Calculations on the recoil ejection of Hf from the surface of a-HfO₂ with OH at 6.7 per nm², then bromine-substituted (Br for OH, 3.3 per nm²) (Hf given momentum along the outward surface normal, 5 Hf-O and 2 Hf-Br bonds to the rest of the surface, Δz = 3.55 Å below the highest atom, 1.19 nm² cell, 0 K) with r²SCAN molecular dynamics (remark: not checked against measurements; a learned potential made the glass) yield an estimated outward translational kinetic energy of emitted HfBrO(OH) far from the surface, given a recoil of 23.66 eV of 1.47 eV, an estimated outward translational kinetic energy of emitted HfBrO(OH) far from the surface, given a recoil of 26.68 eV of 3.62 eV and an estimated outward translational kinetic energy of emitted HfBrO(OH) far from the surface, given a recoil of 33.35 eV of 8.74 eV.